r²SCAN with half a core hole run on amorphous In-Zn oxide (In:Zn = 1:2), O atom (neighbours Zn at 1.96 Å (which has 4 O), Zn at 1.99 Å (4 O), In at 2.20 Å (5 O), In at 2.26 Å (6 O)), defect-free, quenched sample 2, 1 eV broadening, energy scale calibrated to ZnO's measured peak (remark: such values missed their lab check; a learned potential made the glass) finished: leading-edge position of the O K-edge XAS at σ_abs = 0.25 Mb = 531.55 eV, spectral centroid Ec of the oxygen K-edge absorption in the range 528 to 548 eV = 538.39 eV, O K-edge XANES peak energy (peak 1 of 4) = 533.5 eV, absorption peak position E_peak at the O K edge (peak 2 of 4) = 535.4 eV, energy of the 3rd of 4 absorption maxima at the oxygen K edge = 540.5 eV, X-ray absorption peak energy Ep (O K edge, 4th of 4 peaks) = 543.4 eV
r²SCAN-D4/SMD//B3LYP-D4 with no outer waters run on aqueous conversion of [Hf(C6H6NO6)(OH)(H2O)3] (dodecahedral, singlet, ligand bound by 1 amine N and 3 carboxyl O) to [Hf(C6H6NO6)(OH)(H2O)] (octahedral, singlet, ligand bound by 1 amine N and 3 carboxyl O), balanced by liquid water; ligand, in any protonation state: nitrilotriacetate (remark: not checked against measurements) finished: standard-state Gibbs free energy change (25 °C) = 22.5 kJ/mol
r²SCAN run on amorphous In-Ga-Zn oxide (In:Ga:Zn = 5:1:6), O atom (bonded to 2 In and 3 Zn; 2.71 Å from the defect) at an O vacancy holding one H (charge +1; as H on metal; the missing O was bonded to 1 In and 2 Zn; nearest metals Zn at 1.9 Å, Zn at 2.0 Å, In at 2.3 Å, Zn at 2.8 Å and Zn at 3.1 Å) (remark: such values missed their lab check; a learned potential made the glass; includes a lasting rearrangement of the glass) finished: ¹⁷O quadrupolar coupling constant C_Q = 1.79 MHz, electric field gradient asymmetry parameter = 0.65
rev-vdW-DF2 run on CCCHCC on Al/Co-terminated CoAl(110) at an initial Al adatom coverage of 14.3 × 10¹⁴ cm⁻², 0.91 nm² cell (remark: the surface itself rearranges) finished: minimum adsorbate–surface C–Al distance = 1.96 Å, longest C-C bond length in the adsorbate = 1.45 Å, carbon–hydrogen bond length in the adsorbate = 1.09 Å
r²SCAN run on CuI (space group F-43m, #216), in tension along [111], other stresses relaxed finished: strain energy at 13.8% tensile strain = 84.4 meV/atom, strain energy at 14.4% tensile strain = 91.3 meV/atom, strain energy at 15% tensile strain = 89.3 meV/atom
HSE06 run on HfZrO4 (space group Pc, #7), point defect Y_Hf, polar orthorhombic phase, Hf and Zr in alternate (001) planes, charge 0, spin 1/2, about C1 symmetry, nucleus: Zr with 7 O at 2.05 to 2.23 Å, 3.16 Å from the atom with the most spin (remark: a lower, rearranged state exists; the defect's images may have set the spin's place; the isotropic part is numerically unsure by about 3 MHz; the isotropic part lacks core polarization) finished: smallest-magnitude principal value of the ⁹¹Zr hyperfine tensor = 2.80 MHz, intermediate-magnitude principal value of the ⁹¹Zr hyperfine tensor = 3.66 MHz, ⁹¹Zr principal hyperfine coupling constant of largest magnitude = 4.04 MHz
r²SCAN+rVV10 on r²SCAN geometries run on reconstructed clean β-Si3N4(0001), one impact of a neutral 25 eV C atom, incident along the normal, on a line that passes 1.78 Å from N 0.8 Å below the top and 0.46 Å from Si 1.9 Å below the top, slab at 0 K (remark: not checked against measurements; one trajectory, not a mean) finished: residual energy change of the relaxed slab with the C and everything it emitted, at rest, versus the pristine slab and the isolated projectile = -5.94 eV
HSE06 run on 4H-SiC (space group P63mc), S on C's site next to a vacancy of Si, on the hexagonal site of C and the quasi-cubic site of Si, net spin 1 μB at charge -1 and 0 μB at charge -2 (remark: such energies were too low in their lab check) finished: vertical emission energy for radiative capture of an electron by the defect in charge state -1 = 0.50 eV, vertical optical transition energy for electron ionization at q = -2 = 1.28 eV, vertical emission energy for radiative hole capture at charge state -2 = 1.86 eV, vertical excitation energy from the VBM to the defect level, initial charge state -1 = 2.64 eV
rev-vdW-DF2 run on Si(110) slab with H atoms on the remaining surface sites, band of the symmetric C-H stretch of CH3 bonded to Ga (mixed with the symmetric C-H stretch of CH3 bonded to Si; 2 modes per cell) at the reacting site after the step Ga(CH3)3(g) → Ga(CH3)2* + CH3* (at two bonded surface atoms (bare Si and bare Si)), 1.3 nm² cell (remark: the product may have lower forms) finished: average length of the stretching bonds = 1.102 Å
r²SCAN on HSE06 geometries run on β-Ga2O3, nearest-neighbor Ca_Ga–Fe_Ga pair, charge -1, spin 5/2, on the Ga site with 6 O at a mean 2.00 Å and the Ga site with 6 O at a mean 2.00 Å, about C1 symmetry, nucleus: O with 2 Ga at 1.83 to 1.85 Å and 1 Fe at 1.99 Å, 1.99 Å from the atom with the most spin finished: ¹⁷O NQCC = 5.85 MHz, integrated spin magnetization in the atom's Voronoi volume = 0.108 electrons
r²SCAN+rVV10 run on OH adsorbed on bare rutile GeO2(110), coverage 0.93 per nm², intact (remark: a self-trapped state could be lower; the gap nearly closes, so it's sensitive to the cell and method) finished: shortest O-Ge bond length between adsorbate and surface = 1.79 Å, shortest hydrogen-to-acceptor distance, O-H···O, with the H from the adsorbate = 2.19 Å, largest change in O–H bond distance upon adsorption = -0.001 Å
HSE06 run on Zn_Hf defect near the interface between amorphous HfO2 and the amorphous In3GaZn2O8 beneath it, 2.0 Å into the amorphous HfO2 from interface 1, at a site bonded to 8 O (remark: one site in one model; a metastable level; includes a wider rearrangement of the stack; not converged with the cell's size; this method missed its lab check; includes rebonding) finished: vertical charge transition level above the VBM of amorphous In3GaZn2O8 (charge -2 → -1) = -0.26 eV, relaxation energy after the vertical transition from charge -2 to -1 = 1.57 eV, ΔQ between the relaxed geometries of charge states -1 and -2 = 9.1 amu^½ Å